Computed values

1. ReMoO6 (P6/mmm): PET-OMat-S (machine-learned potential) average volume per atom 15 Å³ per atom
2. monoclinic PtTe4W (Cm): rev-vdW-DF2 ρ_calc 9.396 g/cc, ⟨d_NN⟩ 2.687 Å, unit-cell parameter a 13.06 Å, length of lattice vector b 3.774 Å, cell parameter along the c axis 6.381 Å, lattice angle β of the conventional cell 91.08 °
3. alpha-Ge3N4, -2.4% biaxial strain in the (0001) plane, other dimensions held: DFT-PBEsol ⟨d_NN⟩ 1.812 Å, shortest N–X distance (X in the first shell) 1.805 Å, maximum first-shell bond length around nitrogen 1.829 Å
4. hcp Co (P63/mmc), +2.4% biaxial strain in the (0001) plane: DFT-PBEsol relative change in the (0001) interplanar spacing -1.299 %
5. MoSSe, two-dimensional crystal: DFT-PBEsol reciprocal of the direction-averaged inverse hole effective mass 0.653 mₑ
6. orthorhombic CdN2RbY (P222), -1.2% biaxial strain in the (100) plane: DFT-PBEsol maximum first-shell bond length around cadmium 2.364 Å, relative change in the (100) interplanar spacing 0.174 %
7. tetragonal C2TaZr (P4/mmm): PW91 density of states N(E) averaged over approximately E_F ± 0.4 eV 0.280 states/eV per atom, ΔE relative to the R-3m configuration 40.17 meV per atom
8. CdInGaSe4 (I-4), -3% biaxial strain in the (110) plane: DFT-PBEsol average volume per atom 26 Å³ per atom